Simulation summary

Calculations on an O atom (bonded to 2 In and 1 Ga at 1.82 to 2.14 Å) in amorphous 3:2:1 indium-gallium-zinc oxide (quenched sample no. 3, free of defects) with LAK on r2SCAN geometries (remark: such values missed their lab check; a learned potential made the glass) yield a quadrupole coupling C_Q of ¹⁷O of -4.03 MHz.
With LAK on r2SCAN geometries, we obtain for an O atom (neighbours Ga at 1.89 Å (which has 4 O), Ga at 1.95 Å (5 O), Zn at 2.08 Å (4 O), Ga at 2.09 Å (4 O); 3.67 Å from the defect) at an O vacancy holding two H (charge 0; as two H on metals; the missing O was bonded to 2 Ga and 2 Zn; nearest metals Zn at 1.7 Å, Ga at 2.0 Å, Ga at 2.2 Å, Zn at 2.4 Å and Zn at 3.5 Å) in amorphous Ga-Zn-O with Ga:Zn = 2:1 (remark: such values missed their lab check; a learned potential made the glass) a quadrupole coupling C_Q of ¹⁷O of 2.55 MHz and a field-gradient asymmetry η of 0.75.
With DFT-r2SCAN, we obtain for an O atom (bonded to 1 In, 2 Ga and 1 Zn; 3.16 Å from the defect) at an O vacancy (charge 0; the missing O was bonded to 3 In and 1 Ga; nearest metals Ga at 1.6 Å, In at 1.8 Å, In at 2.6 Å, In at 2.7 Å and Ga at 3.2 Å) in amorphous In-Ga-Zn oxide (In:Ga:Zn = 1:4:1) (remark: such values missed their lab check; a learned potential made the glass) a quadrupole coupling C_Q of ¹⁷O of 3.60 MHz and a field-gradient asymmetry η of 0.05.
With HSE06 on r2SCAN geometries, we obtain for an O atom (bonded to 3 Ga; 3.05 Å from the defect) at an O vacancy (charge 0; the missing O was bonded to 1 In and 2 Ga; nearest metals Ga at 1.3 Å, Ga at 1.4 Å, In at 2.6 Å, Ga at 3.3 Å and In at 3.7 Å) in amorphous In-Ga oxide (In:Ga = 1:5) (remark: such values missed their lab check; a learned potential made the glass) a quadrupole coupling C_Q of ¹⁷O of 5.88 MHz.
Calculations on an O atom (bonded to 4 In; 3.15 Å from the defect) at interstitial H (charge -1; as H on metal; nearest metals Zn at 1.8 Å, In at 1.9 Å, Zn at 2.3 Å, Zn at 2.9 Å and In at 3.5 Å) in amorphous In-Zn oxide (In:Zn = 2:1) with HSE06 on r2SCAN geometries (remark: such values missed their lab check; a learned potential made the glass; usually not the lowest form at this charge) yield a quadrupole coupling C_Q of ¹⁷O of 2.23 MHz.
With DFT-r2SCAN, we obtain for an O atom (bonded to 1 Ga and 2 Zn; 2.60 Å from the defect) at interstitial H (charge -1; as a hydroxyl; nearest metals Zn at 2.2 Å, Zn at 2.5 Å, Ga at 2.7 Å, Ga at 2.8 Å and Ga at 3.0 Å) in amorphous Ga-Zn oxide (Ga:Zn = 1:1) (remark: such values missed their lab check; a learned potential made the glass; metals trap two of the electrons) a quadrupole coupling C_Q of ¹⁷O of 4.16 MHz and a field-gradient asymmetry η of 0.54.
With HSE06 on r2SCAN geometries, we obtain for an O atom (bonded to 3 Ga; 2.42 Å from the defect) at an O vacancy (charge +2; the missing O was bonded to 3 Ga; nearest metals Ga at 1.6 Å, Ga at 2.1 Å, Ga at 2.2 Å, Ga at 3.1 Å and Ga at 3.3 Å) in Ga2O3 in the amorphous phase (remark: such values missed their lab check; a learned potential made the glass; includes a lasting rearrangement of the glass) a quadrupole coupling C_Q of ¹⁷O of 5.75 MHz.
With DFT-r2SCAN, we obtain for an O atom (bonded to 3 In and 1 Ga; to 3 In without the defect; 3.60 Å from the defect) at an O vacancy holding one H (charge -1; as H on metal; the missing O was bonded to 2 In and 1 Ga; nearest metals Ga at 1.6 Å, In at 1.9 Å, In at 2.4 Å, In at 3.1 Å and Ga at 3.1 Å) in amorphous In-Ga-O with In:Ga = 2:1 (remark: such values missed their lab check; a learned potential made the glass; metals trap two of the electrons, and in HSE06 such forms are almost never as stable as charge +1) a quadrupole coupling C_Q of ¹⁷O of 2.30 MHz and a field-gradient asymmetry η of 0.69.
Calculations on an O atom (bonded to 4 In; 2.94 Å from the defect) at an O vacancy holding one H (charge -1; as H on metal; the missing O was bonded to 2 In and 1 Ga; nearest metals Ga at 1.9 Å, In at 2.3 Å, In at 2.5 Å, In at 3.6 Å and Ga at 3.7 Å) in amorphous In-Ga-O with In:Ga = 1:1 with DFT-r2SCAN (remark: such values missed their lab check; a learned potential made the glass; it may ionize in a larger cell; metals trap two of the electrons, and in HSE06 such forms are almost never as stable as charge +1; the sign means little, as η is near 1) yield a quadrupole coupling C_Q of ¹⁷O of -1.73 MHz and a field-gradient asymmetry η of 0.90.
Calculations on an O atom (bonded to 4 In; 3.11 Å from the defect) at interstitial H (charge +1; as a hydroxyl; nearest metals Zn at 2.4 Å, In at 2.6 Å, Zn at 2.7 Å, In at 2.7 Å and In at 2.8 Å) in amorphous In-Zn-O with In:Zn = 5:1 with HSE06 on r2SCAN geometries (remark: such values missed their lab check; a learned potential made the glass) yield a quadrupole coupling C_Q of ¹⁷O of 3.79 MHz.
With HSE06 on r2SCAN geometries, we obtain for an O atom (bonded to 1 In, 1 Ga and 1 Zn; 2.40 Å from the defect) at an O vacancy holding two H (charge +2; as one H on metal and a hydroxyl; the missing O was bonded to 1 In and 2 Ga; nearest metals Ga at 1.9 Å, Ga at 2.2 Å, In at 2.8 Å, In at 3.4 Å and In at 3.5 Å) in amorphous In-Ga-Zn oxide (In:Ga:Zn = 3:1:1) (remark: such values missed their lab check; a learned potential made the glass) a quadrupole coupling C_Q of ¹⁷O of 3.93 MHz.
Calculations on an O atom (bonded to 3 In and 1 Ga; 3.68 Å from the defect) at interstitial H (charge -1; as H on metal; nearest metals Ga at 1.9 Å, In at 1.9 Å, Ga at 3.0 Å, Ga at 3.2 Å and Ga at 3.3 Å) in amorphous 2:3:1 indium-gallium-zinc oxide with DFT-r2SCAN (remark: such values missed their lab check; a learned potential made the glass; usually not the lowest form at this charge; the sign means little, as η is near 1) yield a quadrupole coupling C_Q of ¹⁷O of -3.41 MHz and a field-gradient asymmetry η of 0.98.